Computed values

HSE06 hybrid DFT run on Ir2Co2PtAl5 in P-1, Pb substituting for Al (next to 6 Al, 3 Co, 4 Ir and 1 Pt), 1 in 15 finished: substitution energy = 4.14 eV
GGA-PBEsol run on Ga3AlAs2Sb2 in Pm, Pb substituting for Ga (site 3 of 3), 1 in 12 (remark: doubtful) finished: substitution energy = 1.42 eV
r2SCAN meta-GGA run on Sn2AsTe in R3m, Ge substituting for As (Ge(As)), site fraction 1/7 finished: substitution energy = 0.65 eV
r2SCAN meta-GGA run on AlGa6As4Sb3 in P1, P substituting for As (P(As)) (site 2 of 4), site fraction 1/8 finished: substitution energy = 0.00 eV
r2SCAN+SOC run on Rh4SrP3 in P4/mmm, Se substituting for P (Se(P)) (4-fold site), site fraction 1/12 finished: substitution energy = 0.68 eV
GGA-PBEsol run on wolframite-type MgWO4 in P2/c, Lu substituting for W, 1 in 8 (remark: doubtful: two programs disagree under PBEsol) finished: substitution energy = 4.57 eV
MACE-MPA-0 (machine-learned potential) run on Sr2CaPbSe4 in P2/m, Bi substituting for Pb, 1 in 4 finished: substitution energy = 0.99 eV
r2SCAN+rVV10 run on La3AlO in Cmcm, Zr substituting for La (15-fold site), 1 in 18 finished: substitution energy = 0.40 eV
HSE06 hybrid DFT run on Pd12Ca in P6/mmm, Ni substituting for Pd (Ni(Pd)) (10-fold site), site fraction 1/36 (remark: doubtful: it includes the strain energy of another functional's geometry) finished: substitution energy = -1.64 eV
rev-vdW-DF2 run on NiAuSb in F-43m, Hg substituting for Au (Hg(Au)), site fraction 1/8 (remark: doubtful: it includes the strain energy of another functional's geometry) finished: substitution energy = 0.26 eV
PET-OMAD-S (machine-learned potential) run on SnZn3Pt4Ca2 in P-4m2, In substituting for Zn (In(Zn)) (5-fold site), site fraction 1/12 finished: substitution energy = 0.22 eV
r2SCAN meta-GGA run on rock-salt GaTe in Fm-3m, Al substituting for Ga, 1 in 27 (remark: doubtful) finished: substitution energy = -0.37 eV
SCAN+rVV10 run on ScYN2 in C2, C substituting for N (C(N)) (site 1 of 3), site fraction 1/24 (remark: doubtful: it includes the strain energy of another functional's geometry) finished: substitution energy = 4.42 eV
GGA-PBEsol run on Zr3AlC2 MAX phase in P63/mmc, Hf substituting for Zr (3-fold site), 1 in 24 finished: substitution energy = -0.05 eV
r2SCAN+rVV10 run on FeLa2LiO6 in R-3, Y substituting for La (Y(La)), site fraction 1/8 (remark: not the ground state) finished: substitution energy = 0.43 eV
r2SCAN meta-GGA run on MoHfO4 in I4_1/amd, Sb substituting for Mo (Sb(Mo)), site fraction 1/4 (remark: doubtful) finished: substitution energy = 2.70 eV
SevenNet-l3i5 (machine-learned potential) run on NaCl-type SnTe, Ru substituting for Sn (Ru(Sn)), site fraction 1/16 finished: substitution energy = 1.51 eV
HSE06 hybrid DFT run on PbLiBr3 in P2_1/m, Ga substituting for Pb (Ga(Pb)), site fraction 1/6 finished: substitution energy = 1.45 eV
r2SCAN meta-GGA run on TiS2 in I4_1/amd, Sc substituting for Ti (Sc(Ti)), site fraction 1/8 finished: substitution energy = -0.27 eV
GGA-PBEsol run on ordered V3Sn0.5Ge0.5 in Pm-3, Zn substituting for Ge (Zn(Ge)), site fraction 1/4 finished: substitution energy = 1.91 eV
r2SCAN meta-GGA run on GaGeO3 in P-31m, Si substituting for Ga, 1 in 6 finished: substitution energy = 0.05 eV
r2SCAN meta-GGA run on In3Rh2Hf3 in P31m, Ga substituting for In (Ga(In)), site fraction 1/18 finished: substitution energy = -0.12 eV
r2SCAN meta-GGA run on InCuMg4 in C2/c, Zn substituting for Mg (Zn(Mg)) (13-fold site), site fraction 1/16 finished: substitution energy = 0.41 eV
r2SCAN meta-GGA run on NiCu3Te4 in P-43m, Sb substituting for Te (Sb(Te)), site fraction 1/16 (remark: doubtful: it includes the strain energy of another functional's geometry) finished: substitution energy = 0.59 eV
PET-MAD-S 1.6 (machine-learned potential) run on Ti3N in R-3c, Sn substituting for Ti, 1 in 24 finished: substitution energy = 1.59 eV
HSE06 hybrid DFT run on Ga3In3Sc2N8 in P3m1, Si substituting for Ga (Si(Ga)) (site 1 of 3), site fraction 1/12 (remark: doubtful) finished: substitution energy = -0.19 eV
DFT-LDA run on wurtz-stannite ZnCu2SiS4, Pd substituting for Zn (Pd(Zn)), site fraction 1/4 (remark: doubtful: it includes the strain energy of another functional's geometry) finished: substitution energy = 1.80 eV
r2SCAN meta-GGA run on SnHg2SiAs4 in I-4, Al substituting for Hg (Al(Hg)) (site 2 of 2), site fraction 1/8 finished: substitution energy = -0.29 eV
r2SCAN+rVV10 run on wurtzite BP, Cr substituting for B (Cr(B)), site fraction 1/36 finished: substitution energy = 3.90 eV
r2SCAN meta-GGA run on Sc2La5Mg in I4mm, In substituting for Mg (In(Mg)), site fraction 1/4 (remark: doubtful: the cells may differ in a second way, such as a distortion that only some of them made, so their differences needn't come from the stated change) finished: substitution energy = -0.79 eV
mBEEF run on Li3NaCs2As2 in Pm, Hg substituting for Na (Hg(Na)), site fraction 1/4 (remark: doubtful: it includes the strain energy of another functional's geometry) finished: substitution energy = 0.58 eV
GGA-PBEsol run on Al4InP3Sb2 in Cm, C substituting for P (C(P)) (site 3 of 3), site fraction 1/9 finished: substitution energy = 1.93 eV